Calculated properties

We ran GGA-PBEsol on TiS in P-6m2 (+0.75% shear strain between [1-100] and [0001]) and found that its softest optical mode frequency at q = 0 (negative if unstable) is 344.5 cm⁻¹.

We ran DFT-LDA on TaNi6Ga in P-6m2 and found that its DOS within ~0.2 eV of E_F is 0.441 states/eV per atom.

We ran HSE12 on NbRh3 in No. 221 (-1.5% (110) biaxial strain) (remark: without LO-TO splitting) and found that its maximum zone-center phonon frequency (no LO-TO splitting) is 263 cm⁻¹.

We ran r²SCAN on PtAl7 in C2/m and found that its volume is 15.4 A^3/atom.

When Cu2GaAlO4 in No. 164 (under an applied pressure of 12 GPa) is calculated with PET-OMAD-S (machine-learned potential), the average κ_L at 300 K is 32.09 W m-1 K-1, the κ_lat ⊥ c at 300 K is 35.46 W m-1 K-1, the c-axis lattice thermal conductivity at 300 K is 25.34 W m-1 K-1 and the isotropic average of the lattice thermal conductivity tensor at 300 K in the absence of isotopic disorder is 32.56 W m-1 K-1.

We ran MS-B86bl on Y2Co3Al in R-3m and found that its DOS within ~0.2 eV of E_F is 0.847 states/eV per atom.

When MgYIr4 in No. 216 is calculated with rVV10, the volume is 18.0 A^3/atom.

When MgCd2ZnS2O2 in No. 6 is calculated with GGA-PBEsol, the longitudinal sound velocity v_l (polycrystalline) is 4.813 km s⁻¹, the v_t (polycrystal) is 2.035 km s⁻¹ and the Θ_D (elastic) is 262.8 K.

We ran PET-OMat-S (machine-learned potential) on distrontium silicate (Sr2SiO4) in No. 139 and found that its bulk modulus B is 125 GPa.

We ran LDA (VWN) on AuGaSn in F-43m (on the lattice of NiGaSn) and found that its DOS within ~0.2 eV of E_F is 0.253 states/eV per atom and its average electron speed at the Fermi level is 11.09 10⁵ m/s.

We ran GGA-PBEsol on Rb2AuH5 in I4mm (+1.2% biaxial strain in the (001) plane) and found that its volume is 19.5 A^3/atom.

We ran r²SCAN on Pt3B2 in No. 167 and found that its DOS within ~0.2 eV of E_F is 0.134 states/eV per atom.

We ran HSE on SrPt2SiAl in No. 119 and found that its bulk modulus B is 98 GPa.

When CaMnRhP2 in No. 119 ([100] axis strained uniaxially by -0.5%) is calculated with GGA-PBEsol, the DOS within ~0.2 eV of E_F is 0.433 states/eV per atom, the strain energy E_s is 0.281 meV atom⁻¹ and the uniaxial stress (+ tensile, − compressive) is -1.202 GPa.

When Ag4LiI5 in No. 166 is calculated with GGA-PBEsol (remark: doubtful), the orientationally averaged electronic relative permittivity ε_r,∞ is 7.240 and the orientationally averaged refractive index in the long-wavelength limit is 2.691.

We ran GGA-PBEsol on Na2SiGeH6 in No. 6 and found that its formation enthalpy is -0.07 eV per atom.

We ran r2SCAN+rVV10 on SnBiO2Cl in I4mm (on the lattice of SnBiO2Br) and found that its average nearest-neighbor distance ⟨d_NN⟩ is 2.451 Å and its average nearest-neighbor distance at the 21-coordinate Cl site is 3.706 Å.

When LiSi2P3 in No. 44 (strained +2.25% in shear between [001] and [100]) is calculated with TPSS, the calculated smallest direct gap is 0.267 eV.

When Fe2CoNiPd4P4 in I-42m (+2.25% shear strain between [100] and [001]) is calculated with r²SCAN (remark: without LO-TO splitting), the maximum zone-center phonon frequency (no LO-TO splitting) is 456 cm⁻¹.

When MoCu2Ag in No. 123 is calculated with MS-B86bl, the DOS within ~0.2 eV of E_F is 0.503 states/eV per atom and the average electron speed at the Fermi level is 5.290 10⁵ m/s.

We ran HSE on ordered Mg0.6Cd0.4Se in No. 119 and found that its formation enthalpy is -1.15 eV per atom.

When Sc3IrIn2Al3 in No. 189 is calculated with r²SCAN, the volume is 19.5 A^3/atom.

We ran GGA-PBEsol on BAl3P3Sb in No. 25 and found that its bulk modulus B is 85 GPa.

We ran optB88-vdW on H2InBr5 in No. 1 and found that its formation enthalpy is -0.71 eV per atom.